formula  symmetry  theory  volume [Å³/atom]
Ti₃C₂O  C2/m  PBEsol  9.8